Calculated properties

r2SCAN+rVV10 run on clean W(110) surface, Br atom (in Br4Hf; bonded to Hf, and to 3 W of the surface; one of 2 alike) of reacted HfBr4 (split into Br2Hf (on W) and 2 × Br (on W)), coverage 0.88 per nm² (remark: other products may be lower) finished: interatomic distance between bonded Br and Hf atoms = 3.23 Å, shortest Br–W bond length to the surface = 2.68 Å, max. Br-W bond length (adsorbate-substrate) = 2.78 Å, Δz above the uppermost heavy atom of the adsorbate-free surface = 2.2 Å